Zr2SnPtS8 (C2/m) / PBE (remark: doubtful: the cell and its end members may not have kept one structure) / mixing enthalpy with respect to Imma ZrSnS4 and Imma ZrPtS4: -9.141 meV per atom